DFT results

* K5ScS4 (space group No. 82): r2SCAN+rVV10 density ρ 1.85 g cm⁻³, energy relative to competing phases 77 meV/atom, cohesion energy 3.62 eV per atom
* Cs3CoCl5 (space group No. 140): DFT (PBE) density ρ 3.22 g cm⁻³, energy relative to competing phases 0 meV/atom, cohesion energy 3.21 eV per atom
* LuPb3 (space group No. 139): r2SCAN meta-GGA density ρ 11.72 g cm⁻³, energy relative to competing phases 37 meV/atom, cohesion energy 3.42 eV per atom, total DOS at the Fermi energy 0.38 per eV per atom
* MgFe4Al8 (space group No. 139): r2SCAN meta-GGA density ρ 4.44 g cm⁻³, energy relative to competing phases 35 meV/atom, cohesion energy 3.97 eV per atom, total DOS at the Fermi energy 0.17 per eV per atom
* HoPd4Au3 (space group No. 139): vdW-DF3-opt2 density ρ 14.61 g cm⁻³, energy relative to competing phases 16 meV/atom, total DOS at the Fermi energy 0.37 per eV per atom
* TiCCl4F4 (space group No. 2): r2SCAN+rVV10 density ρ 2.48 g cm⁻³, cohesion energy 4.08 eV per atom
* hauerite (MnS2) (space group No. 205): r2SCAN+rVV10 density ρ 3.62 g cm⁻³, energy relative to competing phases 59 meV/atom, cohesion energy 3.94 eV per atom [experimental value: density = 3.47 g/cm³ (hauerite, natural mineral, specific gravity, 2.62% Fe)]
* TmAgP2Se6 (space group No. 163): r2SCAN+rVV10 density ρ 5.38 g cm⁻³, energy relative to competing phases -30 meV/atom
* Tl3CdSbO4 (space group P-1): r2SCAN+rVV10 density ρ 8.25 g cm⁻³, energy relative to competing phases 179 meV/atom, cohesion energy 3.44 eV per atom
* tetragonal Rh2MnSb: r2SCAN meta-GGA density ρ 10.38 g cm⁻³, energy relative to competing phases 29 meV/atom, cohesion energy 4.66 eV per atom, total DOS at the Fermi energy 0.32 per eV per atom
* HfFe4Si2 (space group P42/mnm): DFT (PBE) density ρ 8.54 g cm⁻³, energy relative to competing phases 15 meV/atom, cohesion energy 5.52 eV per atom, total DOS at the Fermi energy 0.48 per eV per atom
* HoAsSe (space group No. 62): r2SCAN meta-GGA density ρ 8.02 g cm⁻³, energy relative to competing phases -30 meV/atom, total DOS at the Fermi energy 0.00 per eV per atom
* Rb6Fe2Ge5As7 (space group No. 8): r2SCAN meta-GGA density ρ 4.53 g cm⁻³, energy relative to competing phases 79 meV/atom, cohesion energy 3.01 eV per atom
* Re2Ni2BeSi (space group No. 63): r2SCAN meta-GGA density ρ 13.10 g cm⁻³, cohesion energy 5.86 eV per atom, total DOS at the Fermi energy 0.60 per eV per atom
* Cu2Ge2Te3 (space group No. 166): r2SCAN meta-GGA density ρ 6.65 g cm⁻³, energy relative to competing phases 136 meV/atom, cohesion energy 3.17 eV per atom
* LiMnRhO4 (space group No. 74): r2SCAN meta-GGA density ρ 5.30 g cm⁻³, energy relative to competing phases -42 meV/atom, cohesion energy 4.85 eV per atom